Calculated properties

[DFT-PBE] lanthanum orthoniobate in No. 115, lattice fixed to that of YNbO4: direction-averaged hole mass mh (harmonic mean) = 1.263 m0
[LAK] BaZnAsF in P4/nmm, on the lattice of BaZnPF: direction-averaged hole mass mh (harmonic mean) = 0.455 m0
[revPBE+D3(BJ)] Cu2PbO2 in No. 15, (001) in-plane biaxial strain of -2.25%, no out-of-plane cell relaxation (remark: doubtful): direction-averaged hole mass mh (harmonic mean) = 1.737 m0
[DFT-PBEsol] monoclinic tungstic oxide in No. 14, +1% uniaxial strain parallel to [010] (remark: doubtful): direction-averaged hole mass mh (harmonic mean) = 1.741 m0
[AM05] rhombohedral potassium niobium oxide (remark: doubtful): direction-averaged hole mass mh (harmonic mean) = 1.741 m0
[DFT (LDA)] diselenium dibromide in No. 41, at 6 GPa: direction-averaged hole mass mh (harmonic mean) = 0.487 m0
[DFT (LDA)] ordered Mg0.5Zn0.5O in No. 123, -1% uniaxial strain parallel to [100] (remark: doubtful): direction-averaged hole mass mh (harmonic mean) = 0.731 m0
[DFT-PBEsol] B5N2Sb2As in No. 5: direction-averaged hole mass mh (harmonic mean) = 0.756 m0